α-PbO2-type TiO2 with 1 Sr substituted for Ti and 1 O vacancy per 16 formula units, most stable of the configurations tested, unstressed, P1 space group
functional: HSE06 on r²SCAN+rVV10 geometries
remark: not checked against measurements; the α-PbO2-type cell is partly reconstructed; the α-PbO2-type cell's phonons weren't tested
theoretical band-gap energy: 4.31 eV

unimolecular gas-phase decomposition of ScI2(OH) to ScI2 + OH
functional: CCSD(T)//ωB97X-D3(BJ)
remark: not checked against measurements
energy required to break the bond at T = 0 K: 5.76 eV

TiCpCl3 adsorbed on Al-terminated Al3Ti(110)
functional: detailed balance with unit sticking on optB88-vdW//rev-vdW-DF2
remark: the same calculation in rev-vdW-DF2 missed its lab check on binding energies
log10 k_des(200 °C) in s⁻¹: 6.1
log10 k_des(300 °C) in s⁻¹: 7.9
log10 k_des(400 °C) in s⁻¹: 9.1

gaseous TiF(NH3), name: amminefluorotitanium
functional: binary-encounter-Bethe (BEB) theory on Hartree-Fock orbitals with an ωB97M-V threshold
remark: not checked against measurements; Hartree-Fock's electronic state may differ from DFT's; a ground state's spin is unsure
total ionisation cross section σ_ion for 8 eV electrons: 0.858 Å²
total ionisation cross section σ_ion for 10 eV electrons: 1.51 Å²
total ionisation cross section σ_ion for 12 eV electrons: 2.10 Å²
total ionisation cross section σ_ion for 15 eV electrons: 2.82 Å²
total ionisation cross section σ_ion for 20 eV electrons: 4.15 Å²
total ionisation cross section σ_ion for 30 eV electrons: 6.13 Å²

rutile SnO2 (space group P42/mnm), interstitial Ti
functional: HSE06
remark: this charge state isn't settled
shortest Ti–O separation, defect charge +4: 1.87 angstrom
shortest Ti–O separation, defect charge +3: 1.90 angstrom

4H-SiC, boron substituting for carbon paired with boron substituting for carbon (BC–BC), 4H polytype, charge -1, spin 1/2, on the quasi-cubic site of C and the quasi-cubic site of C, about Cs symmetry, nucleus: C with 4 Si at 1.84 to 1.89 Å, 3.1 Å from the atom with the most spin
functional: PBEsol on HSE06 geometries
¹³C Fermi contact term a: 0.61 MHz
dipolar ¹³C hyperfine coupling constant T (A∥ = a_iso + 2T): 2.23 MHz
spin-up minus spin-down electron count in the atom's Voronoi cell: 0.021 electrons

alpha-quartz SiO2 (space group P3221), As on Si's site next to As on Si's site, charge +1, spin 1/2, about C1 symmetry, nucleus: O with 1 Si at 1.66 Å and 1 As at 1.68 Å, 4.41 Å from the atom with the most spin
functional: DD-PBE0 on HSE06 geometries
remark: this charge is never the stable one
¹⁷O isotropic hyperfine coupling constant: -5.67 MHz
oxygen-17 anisotropic hyperfine constant b, defined by A∥ = a + 2b: -2.43 MHz
oxygen-17 quadrupole coupling constant (QCC): -8.59 MHz
spin-up minus spin-down electron count in the atom's Voronoi cell: 0.012 electrons

the reaction NH3* → NH2* + H* on Rh(111) precovered with 1.3 (Cp) per nm², 1.57 nm² cell
functional: optB88-vdW//rev-vdW-DF2
remark: the same calculation in rev-vdW-DF2 missed its lab check on clean surfaces' barriers
forward activation barrier from the adsorbed reactant: 1.35 eV
reverse activation barrier from the separately adsorbed products: 1.24 eV
TS energy vs. gas-phase reactant: 0.38 eV

O-site N dopant in a-InGaZnO4, E_F = E_C, relative to ½N2 and ½O2, O site with neighbors Ga (1.88 Å), Ga (1.96 Å), Zn (2.08 Å) and In (2.28 Å) in the pristine host
functional: HSE06
remark: a learned potential made the glass; not checked against measurements, and a related check on crystals missed; one site in one model
defect formation energy, q = +1: 5.23 eV
defect formation energy, q = -1: 3.75 eV

gas-phase ion-pair formation e⁻ + HfF(NMe2)3 → Hf(NMe2)3⁺ + F⁻ + e⁻
functional: r²SCAN-D4//ωB97X-D3(BJ)
remark: not checked against measurements
reaction threshold energy from thermochemistry at 0 K: 9.00 eV

electron-impact dissociative attachment of AlCl2(AsH3) gas forming AlCl(AsH3) and Cl⁻
functional: ωB97M-V//ωB97X-D3(BJ)
remark: not checked against measurements
reaction threshold energy from thermochemistry at 0 K: -0.46 eV

clean (001) surface of silicon with 2×1 periodicity, reaction SiH4(g) → SiH3* + H* (dissociative adsorption) at facing atoms of two dimer rows (bare Si and bare Si), surface cell area 2.36 nm²
functional: RPBE//r²SCAN+rVV10
remark: not checked against measurements; a state with two lone dangling bonds may have a lower, spin-polarized form
reaction energy relative to the separated reactants: -1.29 eV